Calculated properties

At the r2SCAN level, an In atom (neighbours O at 2.02, 2.12, 2.18, 2.27, 2.28 and 2.30 Å; nearest metal In at 3.00 Å) in amorphous InGaZnO4 generated with a cooling rate of 270 K/ps (quenched sample no. 3, free of defects) (remark: not checked against measurements; a learned potential made the glass) shows an In 1s BE shift (initial state only) vs. mean In BE of the defect-free film of -0.28 eV.